Computed values

At the r²SCAN level, an O atom (bonded to 4 In; 2.95 Å from the defect) at an O vacancy holding two H (charge 0; as two H on metals; the missing O was bonded to 2 In and 2 Zn; nearest metals Zn at 2.0 Å, In at 2.1 Å, Zn at 2.5 Å, In at 2.7 Å and In at 3.4 Å) in amorphous In-Zn oxide (In:Zn = 1:1) (remark: not checked against measurements; a learned potential made the glass; the structure isn't a minimum in HSE06; with the core hole its sign may differ) shows an O 1s XPS binding energy shift (initial-state approximation) referenced to the mean of all O sites in the defect-free film of -0.24 eV and an O 1s binding energy shift in the initial-state approximation, relative to the same atom without the defect of -0.06 eV.
At the r²SCAN level, an O atom (bonded to 2 In and 2 Zn; 2.50 Å from the defect) at an O vacancy holding two H (charge +2; as one H on metal and a hydroxyl; the missing O was bonded to 4 In; nearest metals In at 2.2 Å, In at 2.2 Å, In at 2.5 Å, Zn at 3.0 Å and In at 3.1 Å) in amorphous phase of In-Ga-Zn-O with 2:1:3 cation stoichiometry (remark: not checked against measurements; a learned potential made the glass; includes a lasting rearrangement of the glass; without the cell's charged background, about 0.2 eV higher per unit of positive charge; with the core hole its sign may differ) shows an O 1s XPS binding energy shift (initial-state approximation) referenced to the mean of all O sites in the defect-free film of 0.16 eV and an O 1s binding energy shift in the initial-state approximation, relative to the same atom without the defect of 0.36 eV.